{"compound": "silicon carbide (SiC)", "space_group": "F-43m", "system": "in compression along [111], other stresses relaxed", "method": "r2SCAN", "compressive load per unit instantaneous area at 0.8% axial shortening [GPa]": 4.62, "compressive load per unit instantaneous area at 2% axial shortening [GPa]": 11.8, "compressive load per unit instantaneous area at 4% axial shortening [GPa]": 24.4, "compressive load per unit instantaneous area at 6% axial shortening [GPa]": 37.6, "compressive load per unit instantaneous area at 8% axial shortening [GPa]": 51.3, "compressive load per unit instantaneous area at 10% axial shortening [GPa]": 65.4}